DFT results

8-formula-unit SrTiO3 perovskite supercell with 4 Ba substituted for Sr, one quasi-random cell, (111) film clamped to the lattice of SrRuO3, space group Cc, pseudocubic axes a ≤ b ≤ c
functional: PBEsol on r2SCAN+rVV10 geometries
remark: not checked against measurements; for one orientation of the dopants
mean Born effective charge Z*_aa of Ti: 6.87 e
avg. Ti Born effective charge (BEC, bb component): 6.87 e
mean titanium Born dynamical charge along c: 6.85 e
mean Born effective charge Z*_aa of O: -3.18 e
avg. O Born effective charge (BEC, bb component): -3.18 e
mean oxygen Born dynamical charge along c: -3.18 e

amorphous indium-gallium oxide (1:2 In:Ga), O atom (bonded to 2 In and 1 Ga; 2.00 Å from the defect) at an O vacancy (charge 0; the missing O was bonded to 2 In and 1 Ga; nearest metals Ga at 1.4 Å, In at 2.1 Å, In at 2.5 Å, Ga at 2.9 Å and Ga at 3.3 Å)
functional: r2SCAN meta-GGA
remark: not checked against measurements; a learned potential made the glass; with the core hole its sign may differ
O 1s XPS binding energy shift (initial-state approximation) referenced to the mean of all O sites in the defect-free film: -0.32 eV
defect-induced initial-state shift in the O 1s binding energy of the same atom: 0.41 eV

Nb4N3 (I4/mmm), platinum diffusion via vacancies, on Nb's site, paired with a vacancy of Nb
functional: r2SCAN meta-GGA
remark: not checked against measurements; activation energies built on it missed their lab check
in-plane migration barrier, (001) plane: 4.00 eV
upper-bound activation energy for migration in three dimensions: 4.33 eV
peak energy of the highest impurity–vacancy exchange step, measured from the most strongly bound impurity–vacancy pair: 1.93 eV

ZrCp(NMe2)3 adsorbed on hydroxylated wurtzite ZnO(0001), with 5.6 bridging OH per nm², coverage 0.92 per nm², intact
functional: r2SCAN+rVV10
remark: not checked against measurements; partly dissociated, with a bond stretched by over 18%; the slab has an unscreened polarization field; a bond of the surface opens
ΔE_ads (negative means binding): -2.39 eV

interstitial Ni in amorphous ZrSiO4, Fermi level at mid-gap
functional: HSE06 on r2SCAN geometries
remark: not checked against measurements; a learned potential made the glass
q of the most stable charge state: 2 e

unmodified TiN (100) surface, ordered monolayer of the phosphonic acid C18H39O3P (R-PO(OH)2 → RPO3H* + ½ H2, R = octadecyl), 3.2 molecules per nm², 2 per cell
functional: r2SCAN+rVV10 on rev-vdW-DF2 geometries
remark: this kind of calculation missed its lab check; such changes were mostly too negative
coating-induced work function change: 0.45 eV

bare (10-10) surface of GaN, band of the antisymmetric Ga-N stretch of N bonded to three Ga and Si (mixed with the Ga-N stretch of N bonded to two C and Ga; the lower in wavenumber of 2 such; one mode per cell) at the reacting site after the step SiMe3(NMe2) → SiMe3* + NMe2*, 1.0 nm² cell
functional: r2SCAN+rVV10
remark: the product may have lower forms
harmonic frequency: 539 cm^-1

amorphous indium gallium zinc oxide with an atomic ratio of In:Ga:Zn = 3:2:1, O atom (bonded to 2 In and 1 Ga; 2.89 Å from the defect) at an O vacancy holding one H (charge -1; as H on metal; the missing O was bonded to 2 In and 1 Ga; nearest metals Ga at 1.9 Å, In at 2.3 Å, In at 2.3 Å, In at 3.3 Å and In at 3.5 Å)
functional: r2SCAN meta-GGA
remark: not checked against measurements; a learned potential made the glass; it may ionize in a larger cell; metals trap two of the electrons, and in HSE06 such forms are almost never as stable as charge +1; without the cell's charged background, about 0.2 eV higher per unit of positive charge; with the core hole its sign may differ
O 1s XPS binding energy shift (initial-state approximation) referenced to the mean of all O sites in the defect-free film: -0.58 eV
defect-induced initial-state shift in the O 1s binding energy of the same atom: 0.22 eV

carbon (C) (Fd-3m), interstitial carbon (C(i)), charge -1, D2 but nearly D2d symmetry, local vibrational mode: the highest of 2, mainly a stretch of C-C
functional: RPBE at r2SCAN's lattice
harmonic vibrational frequency: 1897 cm^-1

HCl-mediated splitting of the Al–O bond in the Al(OH)2(H2O)-OSi(OH)3 cluster model of aluminum silicate in aqueous media, 3 further explicit waters, etchant at 1 mol/L, its parts already together, a path on which the metal first binds the new group
functional: ωB97M-V/C-PCM//B3LYP-D4
remark: this method missed its lab check; includes the metal's uptake of water; the metal may hold too few waters; forms with a further bridge, which can be much lower, were left out
Gibbs free energy of association of the separated reactants into the reactant complex at 25 °C: -55.7 kJ/mol

hafnium(IV) silicate (HfSiO4) (I41/amd), scandium incorporated on the hafnium sublattice (Sc(Hf)), net spin 2 μB at charge +1 and 1 μB at charge 0
functional: DD-r2SCAN
remark: the same atoms are lower as another defect; a real capture probably passes through an excited state; from an extrapolated curve; such barriers missed their lab check, and real ones can be far lower
height of the crossing point above the initial-state minimum in the configuration coordinate diagram, hole capture at q = 0: 0.03 eV
non-radiative hole-capture barrier by Marcus theory, starting from charge state 0: 0.04 eV

Si dangling bond (backed by two C and one N) with B substituted for the Si, near the interface of nitrided SiO<sub>2</sub> on 4H-SiC(11-20), interface 1, 0.7 Å inside the 4H-SiC
functional: HSE06 hybrid DFT
remark: one site in one model; one charge is only metastable; this method missed its lab check
thermodynamic transition level ε(0/-1) relative to the 4H-SiC valence band maximum: 3.44 eV
thermodynamic transition level ε(-1/-2) relative to the 4H-SiC valence band maximum: 3.87 eV

ScAl7N8 (Cm), Nb on Al's site, an ordered alloy, on the 2a site with 4 N neighbours at a mean 1.91 Å, with the pure elements as reservoirs
functional: HSE06 hybrid DFT
remark: a hybrid suits this metal reservoir poorly; not checked against measurements
formation energy with the Fermi level at midgap: 2.40 eV
energetically most favorable charge state, Fermi level halfway between VBM and CBM: 2 e
E_f(q = +2, E_F = E_VBM): -2.95 eV
E_f(q = +1, E_F = E_VBM): -0.12 eV
E_f(q = 0, E_F = E_VBM): 3.38 eV
E_f(q = -1, E_F = E_VBM): 8.11 eV

bare GaAs(110), S atom (in SH; bonded to H, and to Ga of the surface) of the adsorbed product of the step H2S → SH* + H* (H2S dissociates at a bond to H), coverage 0.74 per nm²
functional: r2SCAN on r2SCAN+rVV10 geometries
remark: the product may have lower forms
ground-state q_Bader(S): -0.46 e
atoms-in-molecules (AIM) charge on S with the core vacancy present and its charge counted: -0.28 e
increase in the adsorbate's Bader electron population with the core hole (an overestimate of the charge transfer): 0.45

amorphous indium gallium zinc oxide with an atomic ratio of In:Ga:Zn = 1:2:1, H atom (neighbours Zn at 1.60 Å (which has 3 O), Zn at 1.77 Å (3 O); nearest O at 2.62 and 2.81 Å) at interstitial H (charge -1; as H on metal; nearest metals Zn at 1.6 Å, Zn at 1.8 Å, Zn at 2.9 Å, In at 3.3 Å and Ga at 3.5 Å)
functional: LAK on r2SCAN geometries
remark: such values missed their lab check, which had only other elements; a learned potential made the glass; usually not the lowest form at this charge; includes a lasting rearrangement of the glass
²H quadrupolar coupling constant (C_Q): 0.076 MHz
η (EFG): 0.20

elementary step MoF6* → MoF5* + F* on the Si termination of tetragonal MoSi2(112) at 6.5 nm⁻² Cl precoverage, 1.24 nm² cell
functional: rev-vdW-DF2
remark: this method missed its lab check on clean surfaces' barriers; the surface itself rearranges; the layer rearranges into a higher form than its reference, and a lower one may exist; may include a further rebuilding of the surface; it binds differently on the clean surface; the clean surface's value is doubtful
change in transition-state energy from the clean surface, with both energies relative to the gas: 1.36 eV